{"compound": "reaction Si2H6* + Cl* → SiH3SiH2* + HCl* on Ni/Si-terminated NiSi(010) (axes b < a < c)", "method": "rev-vdW-DF2", "remark": "this method missed its lab check; an adsorbate has partly split; the barrier may be far too high, as the path may not begin at the reactant's lowest pose", "transition-state energy relative to the separately adsorbed reactants [eV]": 1.29}